First-principles data

Compound, Space group, Theory, Remark, Formation energy referenced to the Pnma phases of SnSe and PbSe [meV/atom]
monoclinic Pb₃Sn₅Se₈, Cm, vdW-DF2, doubtful: it includes the strain energy of another functional's geometry, 25.71